DFT results

ThRu2Ga2 [Fddd, #70]
functional: DFT-r2SCAN
computed band gap: 0.00 eV